Computed values

| Formula | Space group | System | Functional | Remark | Defect formation energy [eV] |
|---|---|---|---|---|---|
| CaAgCu4 | F-43m | neutral Cu-on-Ag antisite, 24-atom cell, from the pure elements | r2SCAN | - | 0.50 |
| Al7CaCu2Y2 | #12 | V_Al^{0} defect (7-fold site), 36-site supercell, all Δμ = 0 relative to the elemental phases | r2SCAN | - | 2.21 |
| CaPb3 | #221 | Ca_Pb^{0} defect, in the calcium-rich limit, using a cell of 32 atoms | SCAN+rVV10 | doubtful: it includes the strain energy of another functional's geometry | -1.22 |
| Ba2NbO6Tl | #148 | V_Nb^{0} defect, 40-site supercell, all Δμ = 0 relative to the elemental phases | r2SCAN | - | 17.72 |